Calculated properties

According to GGA-PBEsol, Hf2VIn (P4/mmm) ((001)-plane biaxial strain: -0.5%) has a volume of 19.1 Å3/atom.